Compound & System & Theory & Remark & Result \\
\hline
the reaction SiH2Cl* → SiHCl* + H* on Si-terminated CoSi2(111) & - & RPBE//rev-vdW-DF2 & not checked against measurements & energy of reaction with all species adsorbed separately -0.35 eV \\
the reaction NH3* → NH2* + H* on Ru(0001) precovered with 11.8 O per nm² & 1.02 nm² cell & optB88-vdW//rev-vdW-DF2 & not checked against measurements & energy of reaction with all species adsorbed separately 1.43 eV \\
hydroxylated α-cristobalite SiO$_2$(101) with 4.9 single silanols per nm² & reaction O-Hf(C5H5)(NMe2)2* + O3 → O-Hf(NMe2)2(C5H5O3)* (oxidant's insertion; following O-H* + HfCp(NMe2)3 → O-Hf(C5H5)(NMe2)2* + HNMe2; the grafted Hf is bonded to one O of the surface), surface cell area 1.63 nm² & RPBE//r2SCAN+rVV10 & not checked against measurements & reaction energy relative to the separated reactants 0.04 eV; reaction energy relative to the separated reactants, product at the best site found -0.17 eV \\
bare TiN(100) surface & reaction Ru(C6H6)(chd) → Ru(chd)* + C6H6* (Ru(C6H6)(chd) = (benzene)(1,3-cyclohexadiene)ruthenium) at a full inhibitor layer of aniline (bound by aniline → C6H6N* + ½ H2; 4.5 per nm²), less one molecule per cell,, 1.78 nm² surface unit cell & optB88-vdW//r2SCAN+rVV10 & not checked against measurements & ΔE, separated reactants → adsorbed products -0.07 eV \\
elementary step CH$_3$CCH$_2$* + * → CH$_3$CCH* + H* on θ-CuAl$_2$(001) with Al termination & - & optB88-vdW//rev-vdW-DF2 & not checked against measurements & energy of reaction with all species adsorbed separately 0.52 eV \\
CH$_2$CN* → CH$_2$* + CN* on Si-terminated TaSi$_2$(10$\bar{1}$2) & - & r2SCAN+rVV10//rev-vdW-DF2 & not checked against measurements; the surface itself rearranges & energy of reaction with all species adsorbed separately -0.07 eV \\
dissociation of adsorbed OCHC(O)O into adsorbed OC(O)CO and H on Cu(111) & - & RPBE//rev-vdW-DF2 & not checked against measurements & energy of reaction with all species adsorbed separately 1.00 eV \\
dissociation step *CH$_3$N(CH)CH → *CH$_3$NCH + *CH on the (111) facet of Ir & - & optB88-vdW//rev-vdW-DF2 & not checked against measurements & energy of reaction with all species adsorbed separately -0.56 eV \\
amorphous Si$_3$N$_4$ surface with 4.3 NH$_2$ nm⁻² and 4.3 NH nm⁻² & reaction MoO2Br2 → MoO2Br2* (in which the surface's Si-N bond parts), 1.16 nm² surface unit cell & optB88-vdW//r2SCAN+rVV10 & not checked against measurements; its edge-sharing tetrahedra may be unusually reactive; one patch of a glass that a learned potential made; the slab has a lower form & E(adsorbed products) − E(separated reactants), with the surface annealed -1.48 eV \\
dissociation step *MoH(CO)$_3$ → *MoH(CO)$_2$ + *CO on the (110) facet of Mo & - & rev-vdW-DF2 & this method puts whole depositions too far uphill & energy of reaction with all species adsorbed separately -0.17 eV \\
dissociation of adsorbed CH$_2$CHNH into adsorbed CH$_2$CHN and H on the Al/Ni-terminated NiAl(110) surface & - & RPBE//rev-vdW-DF2 & not checked against measurements & energy of reaction with all species adsorbed separately -0.01 eV \\
the reaction BN* → B* + N* on Si-terminated tetragonal MoSi2(112) & - & RPBE//rev-vdW-DF2 & not checked against measurements; the surface itself rearranges; an adsorbed atom has sunk below the surface & energy of reaction with all species adsorbed separately -0.05 eV \\
formation of Mo(C$_6$H$_6$)* and NH$_3$* from Mo(C$_6$H$_6$)(NH$_3$)* on the Mo/N-terminated (001) facet of β-phase Mo$_2$N & - & rev-vdW-DF2 & this method puts whole depositions too far uphill; close to its periodic image, so may depend on the cell's size; the program warned about an electronic state & energy of reaction with all species adsorbed separately -0.08 eV \\
Si$_{46}$N$_{32}$C$_{26}$H$_{28}$ model of a-SiCN:H at 21 at% H & reaction Si-N + H2O → Si-OH + H-N of one molecule with one Si-N bond, one representative scissile bond of 1.79 Å making angles of 116° and 120° at N, first shells: 3 N and 1 C around the attacked Si, 3 Si around the leaving N & PBE0-D3(BJ) on r2SCAN+rVV10 geometries & the same calculation in r2SCAN+rVV10 missed its lab check on reaction energies; the glass is a bond-switching model; this glass's gap and easiest reactions may be those of defects; the attacked bond doesn't fully break & energy of reaction from the separated gas molecule and glass, negative when energetically favored 0.43 eV \\
the reaction SiFI2* → SiI2* + F* on Si-terminated MnP-type RhSi(011) (axes b < a < c) & - & optB88-vdW//rev-vdW-DF2 & not checked against measurements & energy of reaction with all species adsorbed separately -0.49 eV \\
bare W(110) surface & reaction [S]* + HfCp(OMe)3 → OMe* + [S]Hf(C5H5)(OMe)2 (HfCp(OMe)3 = (cyclopentadienyl)trimethoxohafnium) at a full inhibitor layer of butanethiol (bound by BuSH → C4H9* + S* + ½ H2; 2.7 per nm²), 1.48 nm² surface unit cell & rev-vdW-DF2//r2SCAN+rVV10 & not checked against measurements & reaction energy to the fully separated products, referenced to the separated reactants 4.15 eV \\
reaction HI* + O* → OH* + I* on Ru/Si-terminated CsCl-type RuSi(110) & - & r2SCAN+rVV10//rev-vdW-DF2 & not checked against measurements & energy of reaction with all species adsorbed separately -1.14 eV \\
the reaction CF2* → CF* + F* on Rh(111) & - & optB88-vdW//rev-vdW-DF2 & not checked against measurements & energy of reaction with all species adsorbed separately -0.67 eV \\
Si$_4$O$_5$N$_2$ in the amorphous state & reaction Si-N + NH3 → Si-NH2 + H-N of one molecule with one Si-N bond, at one 1.84 Å bond picked for a low transition state and for a low product, with the attacked Si bonded to 3 O and 1 N, and the leaving N to 3 Si at angles of 110° and 142° to the bond & r2SCAN on r2SCAN+rVV10 geometries & the same calculation in r2SCAN+rVV10 missed its lab check on reaction energies; a learned potential made the glass; the molecule falls apart with no barrier & energy of reaction from the separated gas molecule and glass, negative when energetically favored -1.66 eV \\
ring cleavage of surface-bound cyclo[C(CHC)CHCHCHCH] to give the open-chain species CHCHC(CHC)CHCH* on Ni(111) & - & r2SCAN+rVV10//rev-vdW-DF2 & not checked against measurements & energy of reaction with all species adsorbed separately 0.56 eV \\
surface reaction SiH$_3$N(C(CH$_3$)(NCH(CH$_3$)$_2$))(CH(CH$_3$)$_2$)(ads) → SiH$_2$N(C(CH$_3$)(NCH(CH$_3$)$_2$))(CH(CH$_3$)$_2$)(ads) + H(ads) on CoSi(100) with Co/Si termination & - & optB88-vdW//rev-vdW-DF2 & not checked against measurements & energy of reaction with all species adsorbed separately -0.20 eV \\
the reaction acac* → CH3C(O)CHC(CH2)O* + H* on Al/Sc-terminated Al3Sc(111) & acac: acetylacetonate & r2SCAN+rVV10//rev-vdW-DF2 & not checked against measurements & energy of reaction with all species adsorbed separately -0.15 eV \\
reaction W(N(CH3)2)* → W* + N(CH3)2* on Si-terminated tetragonal WSi2(112) & - & RPBE//rev-vdW-DF2 & this method puts whole depositions too far uphill & energy of reaction with all species adsorbed separately 0.75 eV \\
borophosphosilicate glass with three B and two P to 14 Si (modelled as Si28B6P4O75) & reaction Si-O + H2 → Si-H + H-O of one molecule with one Si-O bond, mean over 3 typical bonds & rev-vdW-DF2 on r2SCAN+rVV10 geometries & the same calculation in r2SCAN+rVV10 missed its lab check on reaction energies; the glass is a bond-switching model & energy of reaction from the separated gas molecule and glass, negative when energetically favored 1.22 eV \\